Ta2CuAl5 in No. 123 was studied in r2SCAN+rVV10, where its DOS near EF (about ±0.4 eV) equals 0.494 states/eV per atom.
A substitutional germanium impurity at the silicon site (Ge_Si) in vanadium disilicide in No. 139 (sublattice concentration 1/18) was studied in r2SCAN, where its DOS near EF (about ±0.4 eV) equals 0.403 states/eV per atom.
Within r2SCAN, neutral hydrogen at an interstitial site (H_i) in rock salt yttrium monoselenide (32 atoms per supercell) is found to have a DOS near EF (about ±0.4 eV) of 0.487 states/eV per atom.
LaRhAgGa2 in Cmme was studied in r2SCAN, where its DOS near EF (about ±0.4 eV) equals 0.505 states/eV per atom.
The neutral carbon vacancy (Vac_C) (site 4 of 4) in Hf6VC7 in No. 12 (42 atoms per supercell) was studied in PBEsol, where its DOS near EF (about ±0.4 eV) equals 0.218 states/eV per atom.
Within LDA, Ti3TaCoAl5 in No. 99 is found to have a DOS near EF (about ±0.4 eV) of 0.736 states/eV per atom.
Within BLYP, SrCuTiH6 in No. 216 is found to have a DOS near EF (about ±0.4 eV) of 0.560 states/eV per atom, a near-EF spin polarization of 75.16 % and a maximum site-projected spin moment of 0.760 μ_B.
Within optB88-vdW, a substitutional tin impurity at the gallium site (SnGa) (5-fold site) in LaIrPtGa2 in No. 67 (sublattice concentration 1/12) is found to have a DOS near EF (about ±0.4 eV) of 0.534 states/eV per atom.